Calculated properties

An O atom (bonded to 1 In, 1 Ga and 1 Zn; 2.06 Å from the defect) at an O vacancy holding two H (charge +2; as one H on metal and a hydroxyl; the missing O was bonded to 2 In and 1 Ga; nearest metals Ga at 1.7 Å, In at 2.0 Å, In at 2.3 Å, In at 3.6 Å and Zn at 4.6 Å) in underdense amorphous InGaZnO4 of density 4.75 g/cm³ was studied in r²SCAN (remark: such values missed their lab check; a learned potential made the glass), where its NQCC C_Q for ¹⁷O equals 4.32 MHz and its asymmetry ηQ of the quadrupole coupling tensor equals 0.55.